Computed values

the gas-phase dissociative electron attachment e⁻ + IrHF → IrF + H⁻ was studied in CCSD(T)//ωB97X-D3(BJ) (remark: not checked against measurements; includes a large, rough spin-orbit shift; a ground state's spin is unsure), where its 0 K thermochemical limit for the reaction equals 2.22 eV. Within PBE0-D3(BJ)//ωB97X-D3(BJ), the gas-phase dissociative ionization e⁻ + NEtMe2 → CH2NMe2 + CH3⁺ + 2 e⁻ (parent molecule: ethyldimethylamine) is found to have a 0 K thermochemical limit for the reaction of 13.28 eV. the gas-phase dissociative ionization e⁻ + AlMe2Et → AlMeEt⁺ + CH3 + 2 e⁻ was studied in B2GP-PLYP-D3(BJ)//ωB97X-D3(BJ) (remark: not checked against measurements), where its 0 K thermochemical limit for the reaction equals 9.47 eV. the gas-phase dissociative ionization e⁻ + TiHCl3 → TiHCl2 + Cl⁺ + 2 e⁻ was studied in ωB97M-V//ωB97X-D3(BJ) (remark: not checked against measurements), where its 0 K thermochemical limit for the reaction equals 16.98 eV. dissociative ionization of gaseous CoI(CO) to CoI⁺ + CO + 2e⁻ by electron impact was studied in ωB97M-V//ωB97X-D3(BJ) (remark: not checked against measurements), where its 0 K thermochemical limit for the reaction equals 9.93 eV. the gas-phase dissociative electron attachment e⁻ + AlH(vinyl) → AlH⁻ + C2H3 was studied in PBE0-D3(BJ)//ωB97X-D3(BJ) (remark: not checked against measurements), where its 0 K thermochemical limit for the reaction equals 2.09 eV. dissociative ionization of gaseous Zr(SiCl$_{3}$)Cl$_{3}$ to ZrCl$_{3}$⁺ + SiCl$_{3}$ + 2e⁻ by electron impact was studied in B2GP-PLYP-D3(BJ)//ωB97X-D3(BJ) (remark: not checked against measurements), where its 0 K thermochemical limit for the reaction equals 10.41 eV. the reaction WCl$_{2}$(NH$_{2}$)(g) + e⁻ → WCl$_{2}$(g) + NH$_{2}$⁺(g) + 2e⁻ was studied in CCSD(T)//ωB97X-D3(BJ) (remark: not checked against measurements; a ground state's spin is unsure), where its 0 K thermochemical limit for the reaction equals 15.36 eV. Within B2GP-PLYP-D3(BJ)//ωB97X-D3(BJ), the dissociative (e,2e) reaction of gas-phase OsCl$_{4}$ leading to neutral OsCl$_{3}$ and the Cl⁺ ion (remark: not checked against measurements; a ground state's spin is unsure) is found to have a 0 K thermochemical limit for the reaction of 15.68 eV. Within r2SCAN-D4//ωB97X-D3(BJ), the gas-phase ion-pair formation e⁻ + (CH2SiCl2)2 → C2H4Cl3Si2⁺ (SMILES Cl[Si]1C[Si](Cl)(Cl)C1) (rearranged) + Cl⁻ + e⁻ (parent molecule: 1,1,3,3-tetrachloro-1,3-disilacyclobutane) (remark: not checked against measurements) is found to have a 0 K thermochemical limit for the reaction of 8.34 eV. the gas-phase dissociative electron attachment e⁻ + ZrCl3(NEt2) → ZrCl3 + NEt2⁻ was studied in B2GP-PLYP-D3(BJ)//ωB97X-D3(BJ) (remark: not checked against measurements), where its 0 K thermochemical limit for the reaction equals 3.38 eV. Within PBE0-D3(BJ)//ωB97X-D3(BJ), the gas-phase dissociative ionization e⁻ + BHMeCl → BMeCl⁺ + H + 2 e⁻ (remark: not checked against measurements) is found to have a 0 K thermochemical limit for the reaction of 11.00 eV. the gas-phase dissociative electron attachment e⁻ + CoCl → Co⁻ + Cl was studied in ωB97M-V//ωB97X-D3(BJ) (remark: not checked against measurements; the double hybrid and the other functionals disagree), where its 0 K thermochemical limit for the reaction equals 3.16 eV. the reaction AlH(OH)(g) + e⁻ → AlH(g) + OH⁺(g) + 2e⁻ was studied in B2GP-PLYP-D3(BJ)//ωB97X-D3(BJ) (remark: not checked against measurements), where its 0 K thermochemical limit for the reaction equals 16.99 eV. the gas-phase dissociative electron attachment e⁻ + AlH2(OMe) → AlH2 + OCH3⁻ was studied in ωB97M-V//ωB97X-D3(BJ) (remark: not checked against measurements), where its 0 K thermochemical limit for the reaction equals 3.50 eV. Within r2SCAN-D4//ωB97X-D3(BJ), the dissociative (e,2e) reaction of gas-phase GaHBr$_{2}$ leading to neutral GaHBr and the Br⁺ ion (remark: not checked against measurements) is found to have a 0 K thermochemical limit for the reaction of 15.52 eV. Within B2GP-PLYP-D3(BJ)//ωB97X-D3(BJ), electron-impact cracking of CoCl$_{2}$ gas to CoCl⁺ + Cl + 2e⁻ (remark: not checked against measurements) is found to have a 0 K thermochemical limit for the reaction of 12.85 eV. Within CCSD(T)//ωB97X-D3(BJ), the gas-phase ion-pair formation e⁻ + CBr3I → CBr2I⁺ + Br⁻ + e⁻ (remark: not checked against measurements) is found to have a 0 K thermochemical limit for the reaction of 6.65 eV. the gas-phase ion-pair formation e⁻ + SiMe2(CF3) → SiMe(CF3)⁻ + CH3⁺ + e⁻ was studied in B2GP-PLYP-D3(BJ)//ωB97X-D3(BJ) (remark: not checked against measurements), where its 0 K thermochemical limit for the reaction equals 11.14 eV. the gas-phase dissociative electron attachment e⁻ + In(OEt) → In + OEt⁻ was studied in ωB97M-V//ωB97X-D3(BJ) (remark: not checked against measurements), where its 0 K thermochemical limit for the reaction equals 1.78 eV. Within PBE0-D3(BJ)//ωB97X-D3(BJ), the gas-phase dissociative electron attachment e⁻ + Fe(C4H6)(CO)2 → Fe(CO)2⁻ + 1,3-C4H6 (ligand: butadiene) (remark: not checked against measurements; a ground state's spin is unsure) is found to have a 0 K thermochemical limit for the reaction of 1.02 eV. Within r2SCAN-D4//ωB97X-D3(BJ), the gas-phase dissociative ionization e⁻ + SeMe(SMe) → Se(SMe) + CH3⁺ + 2 e⁻ (remark: not checked against measurements) is found to have a 0 K thermochemical limit for the reaction of 12.18 eV. the gas-phase dissociative electron attachment e⁻ + GeMe2(OMe)2 → GeMe2(OMe)⁻ + OCH3 was studied in PBE0-D3(BJ)//ωB97X-D3(BJ) (remark: not checked against measurements), where its 0 K thermochemical limit for the reaction equals 2.38 eV. the gas-phase dissociative ionization e⁻ + WHF → WF⁺ + H + 2 e⁻ was studied in B2GP-PLYP-D3(BJ)//ωB97X-D3(BJ) (remark: not checked against measurements), where its 0 K thermochemical limit for the reaction equals 11.00 eV. Within CCSD(T)//ωB97X-D3(BJ), the gas-phase dissociative electron attachment e⁻ + SnH2Me → SnH2 + CH3⁻ (remark: not checked against measurements) is found to have a 0 K thermochemical limit for the reaction of 1.64 eV. Within r2SCAN-D4//ωB97X-D3(BJ), the reaction Fe(CO)$_{3}$(NH$_{3}$)(g) + e⁻ → Fe(CO)$_{2}$(NH$_{3}$)(g) + CO⁺(g) + 2e⁻ (remark: not checked against measurements) is found to have a 0 K thermochemical limit for the reaction of 15.66 eV. the gas-phase dissociative electron attachment e⁻ + GaH2 → GaH⁻ + H was studied in B2GP-PLYP-D3(BJ)//ωB97X-D3(BJ) (remark: not checked against measurements), where its 0 K thermochemical limit for the reaction equals 1.57 eV. Within ωB97M-V//ωB97X-D3(BJ), the gas-phase dissociative ionization e⁻ + SiI(OMe) → Si(OMe)⁺ + I + 2 e⁻ (remark: not checked against measurements) is found to have a 0 K thermochemical limit for the reaction of 9.18 eV. the gas-phase dissociative electron attachment e⁻ + Y(OH)3 → Y(OH)2⁻ + OH was studied in ωB97M-V//ωB97X-D3(BJ) (remark: not checked against measurements), where its 0 K thermochemical limit for the reaction equals 4.60 eV. the gas-phase dissociative electron attachment e⁻ + W(O)Me → WMe⁻ + O was studied in CCSD(T)//ωB97X-D3(BJ) (remark: not checked against measurements), where its 0 K thermochemical limit for the reaction equals 6.40 eV. the gas-phase dissociative ionization e⁻ + MoCpF2 → MoF2⁺ + Cp + 2 e⁻ was studied in r2SCAN-D4//ωB97X-D3(BJ) (remark: not checked against measurements; a ground state's spin is unsure), where its 0 K thermochemical limit for the reaction equals 12.34 eV. H⁻ formation from gaseous PH$_{3}$ by electron-induced ion-pair dissociation, leaving PH$_{2}$⁺ was studied in ωB97M-V//ωB97X-D3(BJ) (remark: not checked against measurements), where its 0 K thermochemical limit for the reaction equals 12.42 eV.